Simulation summary

chalcopyrite CuAlS2, (110) biaxial strain, ε = +1.5% / HISS / computed Eg^dir: 3.774 eV / total energy per atom referenced to zero strain: 4.118 meV atom⁻¹ / half-trace of the in-plane stress tensor (compression negative): 2.345 GPa [lab value: unstrained CuAlS2 (chalcopyrite, I-42d): band gap 3.5 eV]
Pb4Te2BrCl3 (space group Cm) / r2SCAN+rVV10 / density: 6.458 g/cc / mean distance to the closest neighbouring atom: 2.993 Å / unit-cell parameter a: 18.91 Å / lattice parameter b: 4.487 Å / cell parameter along the c axis: 7.770 Å / ∠(a, c) of the conventional cell: 97.86 degrees
CdHgSnGeAs4 (space group I-4) / HSE / average DOS within approximately ±0.4 eV of the Fermi level: 0.064 states/eV per atom / mixing energy relative to Cd2SnGeAs4 and Hg2SnGeAs4 in the I-42m structure: 0.490 meV atom⁻¹
SrPt2ZnMg (space group I-4m2, #119) / HSE / average DOS within approximately ±0.2 eV of the Fermi level: 0.306 states/eV per atom
Mg2Sc3Cu (space group P4/mmm) / HSE / average DOS within approximately ±0.2 eV of the Fermi level: 0.521 states/eV per atom
Mg2Sc6O (space group Fm-3m, #225) / r2SCAN+rVV10 / volume: 20.8 A^3/atom
LiInTe2 (space group P-3m1, #164), at a pressure of 6 GPa / HSE / unit-cell parameter a: 4.088 Å / cell parameter along the c axis: 6.546 Å / density: 6.606 g/cc / mean distance to the closest neighbouring atom: 2.853 Å / minimum first-shell distance around In: 2.912 Å / largest In–ligand distance in the first coordination shell: 2.912 Å [lab value: LiInTe2 (tetragonal, I-42d) at ambient pressure: density 4.87 g/cm³]
TaFe2In (space group Fm-3m, #225) / r2SCAN+rVV10 / E_form: 0.14 eV/atom
CrP2 (space group P-6m2, #187) / WC / C44: 97.34 GPa / Poisson's ratio (Voigt–Reuss–Hill average): 0.271 / polycrystalline longitudinal sound velocity: 7.519 km/s / polycrystalline transverse sound velocity: 4.213 km/s / Debye temperature from elastic constants: 578.3 K
Ge3S5Se (space group Cm, #8), (001) biaxial strain, ε = +3% / HSE / computed energy gap: 1.01 eV
Cs4OBrI (space group I4mm) / GGA-PBEsol / volume: 43.4 A^3/atom
LiSr2NS (space group P4/mmm, #123) / CAM-B3LYP / computed Eg^dir: 4.279 eV / median optical transition energy: 9.725 eV
K4SeSO6 (space group P3m1, #156), (0001) biaxial strain, ε = -1% / r²SCAN / static k value: 7.7
Lu2AlGaN4 (space group C2/m, #12), at the lattice parameters of Sc2AlGaN4 / DD-RSH-CAM / computed energy gap: 2.27 eV
Ag3SnF7 (space group Cm, #8) / r2SCAN+rVV10 / conduction-band effective mass: 0.49 m0
Ba2TaSnO6 (space group P4/mmm, #123), at a pressure of 16 GPa / GGA-PBEsol / average DOS within approximately ±0.2 eV of the Fermi level: 0.292 states/eV per atom